Ca3Au4In in R-3m by r2SCAN meta-GGA → reflectance at a wavelength of 450 nm 62 %, reflectance at a wavelength of 550 nm 68 %, reflectance at a wavelength of 633 nm 71 %, reflectance at a wavelength of 650 nm 72 %
Au$_5$GeBi$_2$ in Cm, no. 8 by r2SCAN meta-GGA → ε$_2$^inter(0.5 eV) 112, ε$_2$^inter(0.75 eV) 74, ε$_2$^inter(1 eV) 56, ε$_2$^inter(1.25 eV) 48, ε$_2$^inter(1.5 eV) 36, ε$_2$^inter(2 eV) 30
PdAu$_3$Zn$_8$ in P1, no. 1 by r2SCAN meta-GGA → ρλ along the worst axis 16.7 ×10⁻¹⁶ Ω m²
LiBaTiF$_6$ in C2/c, no. 15 by HSE06 hybrid DFT → calculated energy band gap 3.35 eV